First-principles data

r2SCAN gives Sc7In (Fm-3m, no. 225) a unit-cell parameter a of 9.186 Å.

r2SCAN predicts that substitutional cobalt on the platinum site in Nb2PtSi2 (C2/m, no. 12) (1 in 6) has a unit-cell parameter a of 10.06 Å, a b-axis length of 3.742 Å, a unit-cell parameter c of 9.280 Å, an average nearest-neighbor distance at the 4-coordinate dopant site of 2.261 Å and a ΔV_atom/V_atom of -1.466 %.

r2SCAN predicts that substitutional calcium on the niobium site in Nb3Te4 (P63/m, no. 176) (1 in 12) has a unit-cell parameter a of 10.99 Å, a unit-cell parameter c of 3.743 Å, an average nearest-neighbor distance at the 8-coordinate dopant site of 3.131 Å and a ΔV_atom/V_atom of 4.211 %.

r2SCAN gives substitutional ruthenium on the rhodium site in Hf2RhNiCu2Al2 (P-4m2, no. 115) (1 in 4) a unit-cell parameter a of 4.354 Å, a unit-cell parameter c of 6.185 Å, an average nearest-neighbor distance at the 8-coordinate dopant site of 2.684 Å and a ΔV_atom/V_atom of -0.021 %.

PBEsol gives TaVO5 (P4/n, no. 85) a unit-cell parameter a of 6.801 Å and a unit-cell parameter c of 3.973 Å.

r2SCAN predicts that YPd6Sb4 (P-6m2, no. 187) has a unit-cell parameter a of 7.708 Å and a unit-cell parameter c of 4.157 Å.

r2SCAN predicts that substitutional bismuth on the antimony site (site 4 of 4) in ordered Ga0.375Al0.625As0.5Sb0.5 (R3m, no. 160) (1 in 12) has a unit-cell parameter a of 4.192 Å, a unit-cell parameter c of 82.32 Å, an average nearest-neighbor distance at the 4-coordinate dopant site of 2.676 Å and a ΔV_atom/V_atom of 0.366 %.

r2SCAN predicts that Cd6ZnSTe6 (P1, no. 1) has a unit-cell parameter a of 7.832 Å, a b-axis length of 9.039 Å and a unit-cell parameter c of 14.29 Å.

HSE06 predicts that substitutional phosphorus on the antimony site in RbSbF3Br (P-1, no. 2) (1 in 6) has a unit-cell parameter a of 4.679 Å, a b-axis length of 7.952 Å, a unit-cell parameter c of 8.901 Å, an average nearest-neighbor distance at the 3-coordinate dopant site of 1.592 Å and a ΔV_atom/V_atom of 0.761 %.

r2SCAN predicts that Cd3Hg3S2Te4 (Pm, no. 6) has a unit-cell parameter a of 7.772 Å, a b-axis length of 4.490 Å and a unit-cell parameter c of 11.01 Å.

r2SCAN predicts that Ti substituting for Ta in TaNi9Sb2 (P4/mmm) (1 in 4) has a unit-cell parameter a of 3.669 Å, a unit-cell parameter c of 11.01 Å, an average nearest-neighbor distance at the 12-coordinate dopant site of 2.548 Å and a ΔV_atom/V_atom of -0.479 %.

r2SCAN+D3(BJ) gives substitutional hafnium on the bismuth site (site 2 of 2) in ordered BiOCl0.5Br0.5 (P4mm, no. 99) (1 in 8) a unit-cell parameter a of 3.905 Å, a unit-cell parameter c of 7.721 Å, an average nearest-neighbor distance at the 4-coordinate dopant site of 2.077 Å and a ΔV_atom/V_atom of -0.605 %.